amorphous InGaZnO4 (cooled at 3 K/ps), 13 O atoms (those within 4 Å of the defect) at an O vacancy holding one H (charge +1; as H on metal; the missing O was bonded to 1 In, 1 Ga and 2 Zn; nearest metals Zn at 1.8 Å, In at 2.2 Å, Zn at 2.3 Å, Zn at 3.0 Å and Ga at 3.1 Å) / r²SCAN (remark: not checked against measurements; a learned potential made the glass; without the cell's charged background, about 0.2 eV higher per unit of positive charge) / initial-state contribution to the mean oxygen 1s binding-energy shift from the same atoms in the absence of the defect -0.03 eV